Calculated properties

Within PBE, a (100)-oriented surface of MnTaGe4 (No. 12) (16.3 Å film) is found to have a net magnetic moment μ of 0.22 Bohr magnetons per atom.

Ti2EuBaO6 (No. 121) was studied in PBEsol+U, where its net magnetic moment μ equals 0.70 Bohr magnetons per atom.

Within PBEsol, the (001) surface of MoCrSiGe (P21) (4.8 Å film) is found to have a net magnetic moment μ of 0.37 Bohr magnetons per atom.

Within PBEsol, a (110) film of PtFe (about 8 Å thick, with Mn for the outermost Fe) is found to have a net magnetic moment μ of 1.91 Bohr magnetons per atom.

A (001)-oriented surface of fcc cobalt metal (20.8 Å film) was studied in PBEsol, where its net magnetic moment μ equals 1.62 Bohr magnetons per atom.

A (111) film of PtFe3 (about 8 Å thick) was studied in r²SCAN, where its net magnetic moment μ equals 2.32 Bohr magnetons per atom.

Within LAK, CoFe7 (No. 229) is found to have a net magnetic moment μ of 2.56 Bohr magnetons per atom.

Mn2PdNi (No. 139) was studied in WC (remark: not the ground state), where its net magnetic moment μ equals 2.19 Bohr magnetons per atom.

A (110)-oriented surface of Al3ZnNi3Fe (No. 99) (4.1 Å film) was studied in PBE, where its net magnetic moment μ equals 0.30 Bohr magnetons per atom.

Within RPBE, a (111)-oriented surface of L12 InNi3 (8.6 Å film) is found to have a net magnetic moment μ of 0.23 Bohr magnetons per atom.

Within optB88-vdW+U, HfTaNbTiO8 (Cmm2) is found to have a net magnetic moment μ of 0.17 Bohr magnetons per atom.

A thin film exposing the (001) face of CoRh (about 8 Å thick ({10-11} on the underlying hexagonal axes)) was studied in PBE, where its net magnetic moment μ equals 1.26 Bohr magnetons per atom.

A thin film exposing the (110) face of AgNi (about 8 Å thick, with Li for the outermost Ag) was studied in PBEsol, where its net magnetic moment μ equals 0.16 Bohr magnetons per atom.

The (001) surface of RuCoSi2 (P21) (13.7 Å film) was studied in LDA, where its net magnetic moment μ equals 0.04 Bohr magnetons per atom.

Within r²SCAN, the (0001) surface of Mn3Sn (P63/mmc) (6.5 Å film) is found to have a net magnetic moment μ of 2.81 Bohr magnetons per atom.

The (001) surface of rutile VO2 (P42/mnm) (7.1 Å film) was studied in r²SCAN, where its net magnetic moment μ equals 0.20 Bohr magnetons per atom.

An atomically thin sheet of CdI2-type vanadium(IV) telluride (4 layers) was studied in PBE+D3(BJ), where its net magnetic moment μ equals 0.23 Bohr magnetons per atom.

Within r²SCAN, an atomically thin sheet of ReMoW2Se8 is found to have a net magnetic moment μ of 0.08 Bohr magnetons per atom.

Within LDA, Ni3Fe2Mn (No. 10) is found to have a net magnetic moment μ of 1.58 Bohr magnetons per atom.

Within PBE, a (110)-oriented surface of AlCo2Fe3 (No. 123) (3.9 Å film) is found to have a net magnetic moment μ of 1.89 Bohr magnetons per atom.

Within vdW-DF-cx, IrCoW (No. 74) is found to have a net magnetic moment μ of 0.30 Bohr magnetons per atom.

Within PBE+D3(BJ), an atomically thin sheet of CoSO (No. 156) (2 layers) is found to have a net magnetic moment μ of 0.03 Bohr magnetons per atom.

Within r²SCAN, the (001) surface of bcc Fe (Im-3m) (8.5 Å film) is found to have a net magnetic moment μ of 2.84 Bohr magnetons per atom.

CrTi2N3 (No. 139) was studied in PBE, where its net magnetic moment μ equals 0.34 Bohr magnetons per atom.